First-principles data

DFT (r2SCAN) run on corundum-type Mg4Ta2O9, (0001)-oriented surface finished: surface energy σ = 1.23 J/m^2
r2SCANh, of the electrons alone, at long wavelengths run on chalcopyrite CdSnP2 finished: refractive index anisotropy (Δn) = 0.038, refractive index (RI) = 3.125 [experimental value: refractive index 3.1 (chalcopyrite, at 1600 nm)]
DFT (r2SCAN) run on Nb3GaC in Cmcm, #63 finished: bulk modulus K = 209 GPa
Boltzmann equation in r2SCAN run on BeCdGe2P4 in I-4, #82 finished: Wigner coherence term as a fraction of the total lattice thermal conductivity at 300 K (r2SCAN, Boltzmann transport) = 0.28 %, ratio of κL in the most conductive direction to that in the least conductive at 300 K (Boltzmann transport, r²SCAN) = 1.22, lowest principal lattice thermal conductivity at 300 K from the phonon Boltzmann equation with r2SCAN force constants = 17.59 W/(m·K), r2SCAN Boltzmann-equation mean phonon linewidth relative to frequency at 300 K = 0.47 %, directionally averaged lattice contribution to the thermal conductivity at 300 K (DFT, r2SCAN) = 20.17 W/(m·K)